| crystal | system | functional | remark | result |
|---|---|---|---|---|
| H scission step BHOC(CH$_3$)(CHC(CH$_3$)(O))* → BOC(CH$_3$)(CHC(CH$_3$)(O))* + H* on the (100) facet of Rh | - | optB88-vdW//rev-vdW-DF2 | the same calculation in rev-vdW-DF2 missed its lab check; a bond is so stretched that an adsorbate may be little more than its pieces | activation barrier from the adsorbed reactant 0.01 eV |
| the reaction N2H4* → NH2NH* + H* on Mo(110) precovered with 1.7 C6H6 per nm² | 1.75 nm² cell | RPBE//rev-vdW-DF2 | - | activation barrier from the adsorbed reactant 0.59 eV; reverse activation barrier from the separately adsorbed products 1.71 eV |
| conversion of adsorbed Hf(NH$_2$)Br$_4$ to adsorbed Hf(HBr)(NH)Br$_3$ on the Hf/N-terminated HfN(100) surface | - | rev-vdW-DF2 | this method missed its lab check | activation barrier from the adsorbed reactant 1.75 eV |
| decomposition of TaI$_5$* to TaI$_4$* + I* over aluminum-terminated Al$_3$Ta(110) with preadsorbed hydrogen (17.2 atoms/nm²) | in-plane cell area 1.4 nm² | rev-vdW-DF2 | this method missed its lab check on clean surfaces' barriers; the surface itself rearranges; it may split as it lands; the search may have missed a lower arrangement of the layer; may include a further rebuilding of the surface | activation barrier from the adsorbed reactant 0.04 eV |
| the reaction Ni(CH2CHCH2)(Cp)* → Ni(CH2CHCH)(Cp)* + H* on Ni/Si-terminated NiSi(111) precovered with 2.6 Si per nm² | 1.16 nm² cell | r2SCAN+rVV10//rev-vdW-DF2 | the same calculation in rev-vdW-DF2 missed its lab check on clean surfaces' barriers | activation barrier from the adsorbed reactant 1.19 eV |
| reaction CH$_2$N(CH$_2$)CH$_2$* → CH$_2$NCH$_2$* + CH$_2$* on Al/Cu-terminated η2-CuAl(001) (axes b < c < a) | - | r2SCAN+rVV10//rev-vdW-DF2 | the same calculation in rev-vdW-DF2 missed its lab check; a much lower path may exist | activation barrier from the adsorbed reactant 1.77 eV |
| step Ru(acac)2(CO)$_2$* → Ru(acac)(CO)$_2$* + acac* on an Ru(0001) slab carrying 5.7 preadsorbed CO per nm² | 1.59 nm² cell, acac: acetylacetonate | rev-vdW-DF2 | this method missed its lab check on clean surfaces' barriers; a lower path may have been missed; DFT didn't follow the whole path | activation barrier from the adsorbed reactant 1.04 eV |
| reaction Al(dmap)I* → AlI* + dmap* on Al/Cu-terminated θ-CuAl2(101) | dmap: 1-dimethylamino-2-propoxide | rev-vdW-DF2 | this method missed its lab check | activation barrier from the adsorbed reactant 1.46 eV |